First-principles data

Compound, System, Functional, Remark, A_iso(¹¹⁵In) [MHz], Weakest principal hyperfine coupling to the indium-115 nucleus [MHz], Principal value of A(¹¹⁵In) with the second-largest magnitude [MHz], Strongest principal hyperfine coupling to the indium-115 nucleus [MHz]
a-InGaZnO₄ (cooling rate 270 K/ps), "In atom (neighbours O at 2.10, 2.14, 2.19 and 2.40 Å; nearest metal Ga at 2.94 Å; 3.43 Å from the defect) with the most spin in its sphere at an O vacancy holding one H (charge 0; as H on metal; the missing O was bonded to 2 In and 1 Zn; nearest metals In at 2.0 Å, Zn at 2.1 Å, In at 2.6 Å, Ga at 3.2 Å and Ga at 3.3 Å)", r²SCAN, not checked against measurements; a learned potential made the glass; it may ionize in a larger cell; this method's Ga and In couplings were 30 to 70% too small in two measured radicals; the isotropic part lacks core polarization; this form is never the stable one in HSE06, 6210, 6143, 6146, 6341